First-principles data

formula & symmetry & case & theory & result \\
\hline
Li4Mg24Zn8Hf3O40 & No. 1 & - & r²SCAN & V/N 9.6 Å3/atom \\
V4Tc & No. 87 & - & r²SCAN & modulus of elasticity in shear 65 GPa; elastic modulus (E) 178 GPa \\
Ti4TaW5N10 & No. 8 & - & r²SCAN & E_form -1.12 eV atom⁻¹ \\
RbBa2Pt8 & Cm & (001) surface, another cut & r²SCAN & surface formation energy 0.65 J m⁻² \\
Ag16Cd7TcSi8Te8Se24 & No. 8 & - & r²SCAN & net spin moment 0.00 μ_B/atom \\
CuTcO4 & No. 82 & - & HSE06 & calculated band gap 1.93 eV \\
In2TeSe4 & No. 87 & - & r²SCAN+rVV10 & E_form -0.49 eV atom⁻¹ \\
CsCa2Cl5 & No. 65 & - & r²SCAN+rVV10 & modulus of elasticity in shear 13 GPa; elastic modulus (E) 33 GPa \\
C15 LaNi2 & No. 227 & (311) surface plane & r²SCAN & carbon adsorption energy calculated with the r²SCAN functional 1.30 eV \\
BiAl2O3F3 & No. 62 & - & r²SCAN+D4 & ρ 5.94 g/cm3; E_hull (compound itself excluded from the hull) 106 meV per atom \\
Y5Os4Ge10 & No. 127 & - & r²SCAN & net spin moment 0.00 μ_B/atom \\
Sr8Ca7CuO16 & P1 & - & r²SCAN & modulus of elasticity in shear 59 GPa; elastic modulus (E) 148 GPa \\
Zr2W3Re & P63/mmc & - & r²SCAN & modulus of elasticity in shear 83 GPa; elastic modulus (E) 222 GPa \\
KSiTe2 & P-421c & - & r²SCAN+rVV10 & modulus of elasticity in shear 5 GPa; elastic modulus (E) 13 GPa \\
Co2NiPt3 & No. 65 & (132) surface plane & r²SCAN & work function Φ 5.04 eV \\
Sc3Mg6ReAu8Sn9 & Imm2 & - & r²SCAN & V/N 22.4 Å3/atom \\